We ran ωB97X-D3(BJ) on the gas-phase ligand exchange MoOF4 + SiH2I2 → MoOF3I + SiH2FI and found that its length of the reacting Mo–F bond in the first reactant is 1.84 Å, its MBO of the reacting Mo–F bond in reactant 1 is 0.90, its net charge on the Mo atom in reactant 1 by Hirshfeld partitioning is 1.13 e, its separation between the Si and I atoms of the second reactant's reacting bond is 2.41 Å, its second-reactant Mayer bond order for the Si–I bond that undergoes reaction is 1.18 and its Hirshfeld atomic charge q(Si) in the second reactant is 0.24 e. We ran ωB97X-D3(BJ) on the product complex of the gas-phase ligand exchange MoF6 + Ga(CH3)3 → Mo(CH3)F5 + Ga(CH3)2F (singlet) and found that its Mo-F bond length (bond that breaks during the reaction) is 2.07 Å, its Mo-F MBO (bond broken on reaction) is 0.49, its Ga-C bond length (bond that breaks during the reaction) is 4.36 Å, its Ga-C MBO (bond broken on reaction) is 0.00, its d(Mo–C) for the bond formed by the reaction is 2.13 Å and its Mayer bond order of the new Mo–C bond made by the reaction is 1.10.